Calculated properties

Formula  System  Method  Remark  Energy relative to the polar form [meV per 5-atom cell]
an α-In2Se3-type monolayer of In2S3  in a form with sixfold metals and the middle anion moved along a lattice vector, on the polar form's lattice  DFT-LDA  not checked against measurements  -49.12